optB88-vdW//rev-vdW-DF2 run on surface step Al(CH3)2* → Al(CH3)* + CH3* on aluminum/copper-terminated θ-CuAl2(101) (remark: this method puts whole depositions too far uphill) finished: energy change of the surface reaction, each species adsorbed on its own = 0.03 eV
r2SCAN on HSE06 geometries run on monoclinic HfO2 in P21/c, La on Hf's site next to N on O's site, charge -1, spin 1/2, on the O site with 4 Hf at a mean 2.20 Å, about C1 symmetry, nucleus: Hf with 6 O at 2.04 to 2.32 Å and 1 N at 2.17 Å, 2.17 Å from the atom with the most spin (remark: this charge is never the stable one; the isotropic part lacks core polarization) finished: Hf-177 isotropic HFCC = -22.4 MHz, ¹⁷⁷Hf dipolar HFC A_dip (A∥ = A_iso + 2A_dip) = -0.92 MHz
r2SCAN with a full core hole run on non-crystalline Ga-Zn oxide of metal composition Ga:Zn = 1:2, O atom (of a hydroxyl; neighbours Ga at 1.88 Å (which has 4 O), Zn at 1.99 Å (4 O); H at 0.989 Å; 0.99 Å from the defect) at interstitial H (charge +1; as a hydroxyl; nearest metals Ga at 2.4 Å, Zn at 2.4 Å, Zn at 2.4 Å, Zn at 2.7 Å and Zn at 2.9 Å), 1 eV line broadening, absolute energy scale set by the measured peak of ZnO (remark: not checked against measurements; a learned potential made the glass; includes a lasting rearrangement of the glass) finished: oxygen K-shell absorption cross-section σ at the spectrum's only peak = 1.92 Mb
r2SCAN-D4//ωB97X-D3(BJ) run on the gas-phase dissociative electron attachment e⁻ + SnCl3(hfac) → SnCl2(hfac) + Cl⁻, hfac: hexafluoroacetylacetonato (remark: not checked against measurements) finished: thermodynamic threshold energy at 0 K = -0.24 eV